Calculated properties

PBEsol+DMFT gives RhAgCu5Al in Pmm2 (+1.12% [010]/[001] shear strain) a calculated E_gap of 0.00 eV.